DFT results

Calculations on Sc2PdSe [No. 63] with DFT (r2SCAN) yield an interband contribution to ε2 at 0.5 eV of 48, an interband contribution to ε2 at 0.75 eV of 20, an interband contribution to ε2 at 1 eV of 14, an interband contribution to ε2 at 1.25 eV of 12, an interband contribution to ε2 at 1.5 eV of 11 and an interband contribution to ε2 at 2 eV of 9.2. With DFT (r2SCAN), we obtain for ScNi4Cd [No. 216] an interband contribution to ε2 at 3 eV of 11 and an interband contribution to ε2 at 5 eV of 8.4. Calculations on LiCaAlSi2 [I-4m2] with DFT (r2SCAN) yield an interband contribution to ε2 at 0.5 eV of 22, an interband contribution to ε2 at 0.75 eV of 9.5, an interband contribution to ε2 at 1 eV of 7.4, an interband contribution to ε2 at 1.25 eV of 8.4, an interband contribution to ε2 at 1.5 eV of 11 and an interband contribution to ε2 at 2 eV of 20. Calculations on TiMn2Al5 [No. 139] with DFT (r2SCAN) yield an interband contribution to ε2 at 0.5 eV of 48, an interband contribution to ε2 at 0.75 eV of 31, an interband contribution to ε2 at 1 eV of 35, an interband contribution to ε2 at 1.25 eV of 35, an interband contribution to ε2 at 1.5 eV of 28 and an interband contribution to ε2 at 2 eV of 25. Calculations on Sr3Ag4In4 [No. 71] with DFT (r2SCAN) yield an interband contribution to ε2 at 3 eV of 4.5 and an interband contribution to ε2 at 5 eV of 3.6. With DFT (r2SCAN), we obtain for SrNi6Cu6 [No. 71] an interband contribution to ε2 at 3 eV of 12 and an interband contribution to ε2 at 5 eV of 6.7. Calculations on YMg5Ir2 [No. 71] with DFT (r2SCAN) yield an interband contribution to ε2 at 3 eV of 11 and an interband contribution to ε2 at 5 eV of 3.5. Calculations on Ca2Rh2ZnSn3 [Cm] with DFT (r2SCAN) yield an interband contribution to ε2 at 3 eV of 10 and an interband contribution to ε2 at 5 eV of 7.3. With r2SCAN+U, we obtain for A-site-ordered perovskite Cu3Mn4ThO12 an interband contribution to ε2 at 3 eV of 3.4 and an interband contribution to ε2 at 5 eV of 5.0. With DFT (r2SCAN), we obtain for YAu2ZnAl2 [No. 164] an interband contribution to ε2 at 3 eV of 18 and an interband contribution to ε2 at 5 eV of 7.8. With DFT (r2SCAN), we obtain for Sr4GaSn3 [Pmm2] an interband contribution to ε2 at 0.5 eV of 6.0, an interband contribution to ε2 at 0.75 eV of 6.6, an interband contribution to ε2 at 1 eV of 11, an interband contribution to ε2 at 1.25 eV of 8.6, an interband contribution to ε2 at 1.5 eV of 10 and an interband contribution to ε2 at 2 eV of 14. With DFT (r2SCAN), we obtain for Cu2PtSn [Pmmn] an interband contribution to ε2 at 0.5 eV of 63, an interband contribution to ε2 at 0.75 eV of 33, an interband contribution to ε2 at 1 eV of 21, an interband contribution to ε2 at 1.25 eV of 13, an interband contribution to ε2 at 1.5 eV of 11 and an interband contribution to ε2 at 2 eV of 12. Calculations on ordered TiIn0.2Al0.8 [No. 123] with DFT (r2SCAN) yield an interband contribution to ε2 at 0.5 eV of 62, an interband contribution to ε2 at 0.75 eV of 33, an interband contribution to ε2 at 1 eV of 22, an interband contribution to ε2 at 1.25 eV of 21, an interband contribution to ε2 at 1.5 eV of 19 and an interband contribution to ε2 at 2 eV of 17. Calculations on Sr2NiZn3Ge4 [P-4m2] with DFT (r2SCAN) yield an interband contribution to ε2 at 0.5 eV of 74, an interband contribution to ε2 at 0.75 eV of 45, an interband contribution to ε2 at 1 eV of 31, an interband contribution to ε2 at 1.25 eV of 16, an interband contribution to ε2 at 1.5 eV of 9.8 and an interband contribution to ε2 at 2 eV of 11. With DFT (r2SCAN), we obtain for Ba2Pd6AlGe [No. 12] an interband contribution to ε2 at 0.5 eV of 34, an interband contribution to ε2 at 0.75 eV of 29, an interband contribution to ε2 at 1 eV of 19, an interband contribution to ε2 at 1.25 eV of 18, an interband contribution to ε2 at 1.5 eV of 19 and an interband contribution to ε2 at 2 eV of 17. Calculations on PdAuZn6 [No. 123] with DFT (r2SCAN) yield an interband contribution to ε2 at 3 eV of 8.2 and an interband contribution to ε2 at 5 eV of 5.3.